{"formula": "low-density amorphous structure of InGaZnO4 at 5.53 grams per cubic centimetre", "case": "O atom (bonded to 2 Ga and 1 Zn at 1.85 to 2.02 Å), sample 2, generated by quenching, no defect introduced", "xc": "LAK on r2SCAN geometries", "remark": "such values missed their lab check; a learned potential made the glass; the sign means little, as η is near 1", "¹⁷O QCC (C_Q) [MHz]": 5.10}